Task: estimate the r²SCAN result for the (010) surface of Al2WO6 [Pbcn].
Answer: ionization potential 6.5 eV

Task: estimate the r²SCAN result for Hf3ZrTi5 [P-62m].
Answer: volume 20 Å³/atom

Q: What does r²SCAN give for the (001) surface of Mg3Zn8GaTe12 [P1]?
A: The surface energy is 0.3 J/m2.

Q: What does r²SCAN+rVV10 give for Na5InC12(BH4)2 [P21/m]?
A: The density is 2.09 g/cm³, the energy above competing phases is 34 meV/atom, the cohesive energy is 4.89 eV/atom and the states at Fermi level is 0.18 per eV per atom.